DFT results

Within rev-vdW-DF2//r2SCAN+rVV10, the etch step (*Si)2Si(OH)2 + HF(g) → (*Si)SiF(OH)2 + *SiH (HF breaking the Si-Si back bond; once the site has reacted with 1 H2O) on silicon (100)-(2×1) with a single hydrogen on each dimer atom (surface area of 1.18 nm² per cell) (remark: r2SCAN+rVV10 missed its lab check on barriers) is found to have an E(TS) − E(adsorbed state) of 1.43 eV, a transition state energy with respect to the separated reactants of 1.03 eV and an E$_b$,rev of 2.17 eV.

Within r2SCAN+rVV10, the reaction Ru(EtCp)2 → Ru(EtCp)* + EtCp* (Ru(EtCp)2 = bis(ethylcyclopentadienyl)ruthenium) on bare W(110) (1.13 nm² cell) (remark: this method missed its lab check on barriers; a higher saddle may lie on the way; crowded by its periodic images; the adsorbed molecule has a nearly broken bond) is found to have a surface reaction barrier starting from the adsorbed state of 0.95 eV.

The reaction CH3O3S* + H2O → MeSO3H + OH* at a full inhibitor layer of methanesulfonic acid (bound by MeSO3H + OH* → CH3SO3* + H2O; 4.2 per nm²) on amorphous HfO$_2$ with 6.7 OH/nm² (A = 1.19 nm² per cell) was studied in optB88-vdW//r2SCAN+rVV10 (remark: r2SCAN+rVV10 missed its lab check on layers' densities and losses; a higher saddle may lie on the way; one patch of a glass that a learned potential made), where its surface reaction barrier starting from the adsorbed state equals 2.42 eV and its E$_{TS}$ relative to the separated reactants equals 1.53 eV.

The reaction O-Zr(NEtMe)3* + H2O → O-Zr(NEtMe)2(OH)* + HNEtMe (co-reactant's ligand exchange; following O-H* + Zr(NEtMe)4 → O-Zr(NEtMe)3* + HNEtMe; the grafted Zr is bonded to two O of the surface) on hydroxylated monoclinic ZrO$_2$($\bar{1}$11) with 4.5×10¹⁴ cm⁻² bridging OH groups (A = 1.33 nm² per surface cell) was studied in HSE06-D3(BJ)//r2SCAN+rVV10 (remark: r2SCAN+rVV10 missed its lab check on barriers; the barrier may be largely the molecule's release from another site), where its barrier height referenced to the adsorbed state equals 1.05 eV, its E$_{TS}$ relative to separated reactants equals -0.07 eV and its barrier for the back reaction of the adsorbed products equals 0.68 eV.

Within RPBE//r2SCAN+rVV10, the reaction SiH2(g) + Cl* → SiH2Cl* (insertion in a surface bond) at a surface Ge atom next to Ge on (2×1) phase of Cl-covered Si(001) (A = 2.36 nm² per surface cell) (remark: not checked against measurements; a lower path may exist) is found to have a barrier height referenced to the adsorbed state of 0.03 eV and an energy barrier of the reverse step of 1.64 eV.

Within PBE0-D3(BJ) on r2SCAN+rVV10 geometries, the reaction Si-N + CH3OH → Si-OCH3 + H-N of one molecule with one Si-N bond in hydrogenated amorphous silicon carbonitride (SiCN:H) with 39% H (modelled as Si36N22C28H54) (at the bond with the lowest transition state found) (remark: barely checked against measurements; the glass is a bond-switching model; probably about 0.2 eV too low, to judge by coupled cluster on molecules; the attacked bond doesn't fully break) is found to have an E$_a$ (from the molecule's lowest state next to the bond) of 0.94 eV.

Within r2SCAN on r2SCAN+rVV10 geometries, the reaction Ta-N + H2O → Ta-OH + H-N of one molecule with one Ta-N bond in glassy Ta$_3$N$_5$ (at the bond with the lowest-energy activated complex found) (remark: barely checked against measurements; a learned potential made the glass; probably about 0.2 eV too low, to judge by coupled cluster on molecules; the search is unsure in glasses with a metal; the molecule may have easier ways to react; the attacked bond doesn't fully break) is found to have an E$_a$ (from the molecule's lowest state next to the bond) of 0.05 eV.

The reaction SiMe3Cl → C3H8ClSi* + H* (by C-H scission, with the H going to the surface's N; SiMe3Cl = chlorotrimethylsilane) on clean TiN(100) surface (A = 1.16 nm² per cell) was studied in RPBE//r2SCAN+rVV10 (remark: r2SCAN+rVV10 missed its lab check on barriers; its electronic state is in doubt), where its surface reaction barrier starting from the adsorbed state equals 1.31 eV and its E$_{TS}$ relative to the separated reactants equals 1.68 eV.

Within rev-vdW-DF2//r2SCAN+rVV10, the reaction Ru(EtCp)2 → C14H17Ru* + H* (dissociative adsorption) on pristine Ir(111) surface (A = 1.02 nm² per surface cell) (remark: r2SCAN+rVV10 missed its lab check on barriers; a lower path may exist; other bonds change too) is found to have a ΔE‡ (from the start of the path) of 0.80 eV, an E$_{TS}$ relative to separated reactants of -0.17 eV, an energy barrier of the reverse step of 0.61 eV and an energetic span of the reaction path (largest rise from any state to a later one) of 0.80 eV.

Within HSE06-D3(BJ)//r2SCAN+rVV10, the reaction O-H* + Si(nPr)Cl3 → O-Si(nPr)Cl2* + HCl (first ligand exchange) on amorphous SiO$_2$ with 4.1 OH/nm² (A = 1.45 nm² per surface cell) (remark: r2SCAN+rVV10 missed its lab check on barriers; a higher saddle may lie on the way; one patch of a glass that a learned potential made) is found to have a barrier height referenced to the adsorbed state of 1.42 eV, an E$_{TS}$ relative to separated reactants of 0.47 eV, a barrier for the back reaction of the adsorbed products of 1.22 eV and an overall activation energy, largest rise from any state to a later one, with desorption included of 1.42 eV.

Within rev-vdW-DF2//r2SCAN+rVV10, the reaction MoF6 → MoF5* + F* on Ru(0001)-(2×2)-O (0.25 ML, hcp sites) (A = 1.01 nm² per cell) (remark: r2SCAN+rVV10 missed its lab check on barriers) is found to have a surface reaction barrier starting from the adsorbed state of 0.04 eV and an E$_{TS}$ relative to the separated reactants of -0.62 eV.

The reaction Si-H + HF → Si-F + H2 of one molecule with one Si-H bond in a-Si:H with C_H = 10 at.% (simulation cell: H$_{12}$Si$_{108}$) (at the bond with the lowest-energy activated complex found) was studied in PBE0-D3(BJ) on r2SCAN+rVV10 geometries (remark: barely checked against measurements; a learned potential made the glass; probably about 0.2 eV too low, to judge by coupled cluster on molecules), where its E$_a$ (from the molecule's lowest state next to the bond) equals 1.39 eV.